Simulation summary

Crystal  Space group  Case  Functional  Ionization energy [eV]
La2Si3N4O3  P-421m  (100) surface, 3.9 Å film  r2SCAN meta-GGA  4.7
In$_3$GaN$_3$As  P3m1  (11$\bar{2}$0) face, 5.4 Å slab  DFT (PBEsol)  4.8